DFT results

Compound & Case & Method & In–O(leaving group) Wiberg bond index & Intrinsic atomic orbital partial charge on the central indium atom [e] & q$_{IAO}$(leaving O) [e] & Forming-bond In–F Wiberg index \\
\hline
the first transition state in the aqueous cleavage of the In-O bond of In(OH)2(H2O)-OSi(OH)3 (a cluster model of a silicate of In) by HF with H3O⁺ & 3 further explicit waters, etchant at 1 mol/L, its parts already together, a path on which the metal first binds the new group; at this point: In-F forms & ωB97M-V/SMD//B3LYP-D4 & 0.52 & 1.62 & -1.06 & 0.14 \\